Calculated properties

When AlInO3 [R-3c] (+1% isotropic strain within the (0001) plane) is calculated with MACE-MPA-0 (machine-learned potential), the E_strain is 2.953 meV atom⁻¹ and the mean biaxial stress (tension positive) is 4.546 GPa.
We ran PBE on Hf3Si3N8 [R3] (+1.5% uniaxial deformation along [0001]) and found that its a is 9.210 angstrom, its unit cell dimension c is 6.814 angstrom, its density is 7.283 g/cm3, its average nearest-neighbor distance ⟨d_NN⟩ is 1.812 angstrom, its shortest Hf nearest-neighbour distance is 1.970 angstrom and its first-shell Hf bond distance (max.) is 2.244 angstrom.
When NaAu2 [Fd-3m] (-1.5% biaxial strain in (001), no Poisson relaxation) is calculated with LDA, the total DOS at the Fermi energy is 0.218 states/eV per atom, the E_strain is 6.382 meV atom⁻¹ and the mean biaxial stress (tension positive) is -3.557 GPa.
We ran PBEsol on ZrSiC2 [P6_3mc] (-2% isotropic strain within the (10-10) plane) (remark: doubtful: the k-points may have missed a band edge, or a crossing of bands) and found that its harmonic average of the effective mass of holes over crystal directions is 0.272 m_e.